- Mo<sub>2</sub>P (molybdenum phosphide) (#140): HSE06 atomic volume 13.7 Å^3/atom
- La<sub>2</sub>MnIr<sub>4</sub>As<sub>3</sub> (lanthanum manganese iridium arsenide) (#21), Sb dopant on an As site (4-fold site), 1 in 9: PBEsol (remark: not the ground state; doubtful: it relaxed to a cell whose proportions differ from the given one's by over 8%) D(E) averaged from about 0.4 eV below to about 0.4 eV above E<sub>F</sub> 0.599 states/eV per atom, spin polarization near the Fermi level -4.91 %, total spin moment per cell 10.31 μ_B, max. atomic spin moment m<sub>s</sub> 3.281 μ_B
- InAlB4N6 (P3m1): HSEsol calculated largest E<sub>g</sub> near the Fermi energy 1.130 eV, calculated electronic gap between occupied and empty levels 1.130 eV
- VRh2Ga (I4/mmm): PBEsol calculated band gap 0.00 eV
- TlAg<sub>2</sub>AsS<sub>4</sub> (#23): HSE06 (remark: doubtful) calculated band gap 2.15 eV
- (0 0 1)-oriented Sr<sub>3</sub>SiO surface (#62), 14.1 Å film: AM05 VBM depth below vacuum 0.45 eV
- HfZrCN (P4mm), Nb substituting for Zr (next to 2 C and 4 N), 1 in 12: HSE06 D(E) averaged from about 0.4 eV below to about 0.4 eV above E<sub>F</sub> 0.190 states/eV per atom
- Nb<sub>5</sub>WSn<sub>2</sub> intermetallic (#115): BEEF-vdW D(E) averaged from about 0.4 eV below to about 0.4 eV above E<sub>F</sub> 0.998 states/eV per atom